DFT results

SrCu3 in P6_3/mmc, no. 194
functional: DFT-r2SCAN
plasma frequency: 5.13 eV
rms Fermi velocity: 7.16 ×10⁵ m/s
resistivity times mean free path: 14.4 ×10⁻¹⁶ Ω m²
lowest plasma frequency: 2.76 eV
highest plasma frequency: 5.97 eV
resistivity times mean free path along best axis: 11.1 ×10⁻¹⁶ Ω m²